Computed values

Zn2Rh4Ta (space group Cmmm) / r2SCAN / volume 14.1 Å^3/atom
RhCrO3 (space group R3c) / HSE06 / volume 10.0 Å^3/atom
CuNi5Ge3 (space group P6_3/mcm), (10-10)-oriented surface, slab: large / RPBE / hydrogen adsorption energy calculated with the RPBE functional -0.30 eV / sulfur adsorption energy calculated with the RPBE functional -0.91 eV / RPBE adsorption energy difference E_ads(H) − E_ads(S) 0.61 eV
Ti4C3As (space group P6_3/mmc), rich: C / PBEsol / surface energy of the most stable facet and termination in the C-rich limit 0.88 J/m^2 / work function Φ for the most stable facet and termination at the C-rich limit 5.45 eV
calcium ferrite-type CaAl2O4 (space group Pnma), (101) surface, against: GaN / band alignment (HSE06, as a correction to r²SCAN) (remark: about 3.9 eV less on a face of like energy) / Ev(GaN) − Ev at the HSE06 level 2.16 eV
KCuHfSe3 (space group Pnma), (210) surface / r2SCAN / specific surface energy 0.42 J/m^2
Ag2Te (space group Cc), ISPIN = 1 / r²SCAN+rVV10 / D_calc 7.99 g/cm³ / cohesion energy 2.97 eV/atom [expt.: Ag2Te (P21/c): cohesive energy = 2.82 eV per atom (heats of formation); Ag2Te (orthorhombic): density = 8.4 g/cm³ (298 K)]
SnCaF6 (space group R-3), (01-12)-oriented surface, atoms: as cut, against: CdTe / r²SCAN+rVV10 / ionization energy (IE) calculated with a semilocal XC functional 10.85 eV / χ (semilocal DFT) 4.49 eV / semilocal CBO vs. CdTe -0.16 eV / hole barrier ΔEv from CdTe with a semi-local functional 5.35 eV / semilocal min(CBO, VBO) vs. CdTe -0.16 eV
Sm4RhSn4 (space group Pnma), (120) surface / r2SCAN / specific surface energy 1.03 J/m^2
Cu2Pd3Ti (space group P-3m1), (0001)-oriented surface, slab: large / r2SCAN / E_ads(O) from r2SCAN 0.20 eV / ΔE_ads(CO) at the r²SCAN level -1.27 eV / atomic oxygen adsorption energy minus CO adsorption energy from the r²SCAN meta-GGA 1.47 eV
IrN3F2 (space group Fdd2) / HSE06 / calculated bandgap 2.67 eV
Ga3I (space group I-42d) / r²SCAN+rVV10 / volume 29.4 Å^3/atom
ZrMgN2 (space group R-3m) / r2SCAN / D_calc 5.20 g/cm³ / cohesion energy 5.84 eV/atom
Zn10CdMg9O20 (space group Pm) / r²SCAN+rVV10 / formation energy from the elements -2.21 eV/atom
La2Cm4O11 (space group P2_1/c) / r2SCAN / formation energy from the elements -3.23 eV/atom
AlMgYGeO6 (space group P2_1/c), (10-1)-oriented surface / r2SCAN / specific surface energy 1.40 J/m^2